First-principles data

hexagonal SnAgY in P-62m, #189 by DFT (r2SCAN) → volume per atom 23.6 A^3/atom
monoclinic LuYO$_{4}$ in Cm, #8, (1 1 -1) facet by DFT (r2SCAN) → surface energy σ 1.02 J/m2
γ′-GaNi$_{3}$, neutral V$_{\mathrm{Ni}}$ by DFT (r2SCAN) → change in net spin moment caused by a single vacancy -0.56 Bohr magnetons
Ni2InGe in P21/m by r2SCAN, from the Fermi surface → average Drude plasma frequency 5.99 eV
tetragonal ordered CaGe$_{0.9375}$Si$_{0.0625}$N$_{2}$ in I-4, #82 by r2SCANh → calculated energy gap including spin-orbit interaction 4.19 eV, density ρ 4.41 g/cm3, decomposition energy (negative if stable) 10 meV/atom
orthorhombic GaMn$_{5}$ in Cmmm, #65, (0 4 1) facet by DFT (r2SCAN) → surface energy σ 1.71 J/m2
SrPdCu in Imma, (101) surface by DFT (r2SCAN) → meta-GGA (r2SCAN) adsorption energy for *H -0.59 eV, meta-GGA (r2SCAN) adsorption energy for *S -2.758 eV, hydrogen adsorption energy minus sulfur adsorption energy with the r2SCAN meta-GGA functional 2.16 eV
orthorhombic SnTi$_{3}$O$_{8}$ in Cmmm, #65 by hybrid DFT (HSE06) → calculated band-gap energy 3.42 eV
orthorhombic Be$_{15}$PbSe$_{8}$S$_{8}$ in Fmm2, #42 by a fit to the RPA's screening (on r2SCAN's bands) → screening wave vector 1.27 Å⁻¹
MoNiP in P-62m, (20-21) surface, no spin by DFT (r2SCAN) → WF 4.46 eV
In2Te2S in R3m by hybrid DFT (HSE06) → calculated direct gap E$_{g}$^dir 1.35 eV, calculated energy gap including spin-orbit interaction 1.05 eV
tetragonal Pt$_{3}$Sb in I4/mmm, #139, (1 0 5) facet by DFT (r2SCAN) → surface energy σ 1.02 J/m2
orthorhombic WCaSr$_{2}$O$_{6}$ in Pmmn, #59 by derived from a search for surface states (r2SCAN) (remark: the crystal distorts in a learned potential) → bulk bandgap retention at the surface with a semilocal functional 80 %
rhombohedral K$_{3}$SbSe$_{4}$ in R3c, #161 by DFT (r2SCAN) → electron density-of-states effective mass 0.79 m0, density of states effective mass of holes m$_{dh}$ 2.65 m0, minimum interband spacing to the next-higher band over near-edge electron states 0.19 eV, electron effective mass in the lightest direction 0.83 m0, effective electron mass m$_{n}$* in the direction of largest mass 0.87 m0, splitting between the spin-up and spin-down conduction band minima 0.00 eV
CsCl-type CuY by DFT (r2SCAN) → root-mean-square Fermi speed ⟨v_F²⟩^(1/2) 6.55 10⁵ m/s, ω$_{p}$,a 5.36 eV, plasma frequency for light polarized along b 5.36 eV, c-axis plasma frequency 5.36 eV
tetragonal GaMnGe in P4/nmm, #129 by DFT (r2SCAN) → volume per atom 16.2 A^3/atom